Simulation summary

At the GGA-PBEsol level, the O interstitial at the 48.9° asymmetric Σ51 (1 -4 0)/(-10 -2 7) grain boundary in bcc Mo (rank 1 among 121 sites, lowest MLIP energy first, solute density 0.81 nm⁻²) (remark: not checked against measurements) shows a ΔE_seg (reference: solute at its most stable site in bulk Mo, negative = favourable) of -2.90 eV.